DFT results

1. reaction of H$_{2}$O with Ge(OH)$_{3}$(NHGeF$_{3}$) in water to give Ge(OH)$_{3}$(NH$_{2}$) and GeF$_{3}$(OH), undissociated species, c = 1 mol/L, pure H2O as implicit solvent only: ωB97M-V/SMD//B3LYP-D4 (remark: checked against only a few measurements) Gibbs energy of reaction at 25 °C -6.6 kJ/mol, electronic energy of reaction 9.1 kJ/mol